First-principles data

HSE06 hybrid DFT run on AgLiCl2 (P6_3mc) finished: calculated energy band gap = 4.24 eV
r2SCAN+rVV10 run on vacancy-ordered double perovskite SnCs2I6 finished: net magnetic moment μ = 0.00 μ_B/atom
r2SCAN meta-GGA run on LiRhSe2 (R3m) finished: formation energy per atom = -0.83 eV/atom
DFT (PBE) run on RuNiNaB2 (F222) finished: net magnetic moment μ = 0.00 μ_B/atom
r2SCAN meta-GGA run on MoB3P5 (P3m1), without spin polarization finished: crystal density = 3.97 g/cm3, cohesive energy of the solid = 5.02 eV/atom, DOS(EF) = 0.031 per eV per atom
r2SCAN+U run on CdCl2-type NiCl2 (R-3m) finished: bulk modulus B0 = 21 GPa; vs measured: bulk modulus = 25.3 GPa
r2SCAN meta-GGA run on Rh4Y3Si4 (I-43m) finished: net magnetic moment μ = 0.00 μ_B/atom
r2SCAN+rVV10 run on Hf2OSeS2 (Pmm2) finished: crystal density = 6.90 g/cm3, decomposition energy (negative if stable) = 206 meV/atom, cohesive energy of the solid = 6.24 eV/atom